## Ni3RhS6 (R3)
r²SCAN results
net spin moment: 0.30 μB per atom